Task: estimate the r2SCAN+rVV10 result for a 2D sheet of MoReS3Se [Pmn2_1, orthorhombic] (2-layer) (remark: doubtful).
Answer: electron work function 4.27 eV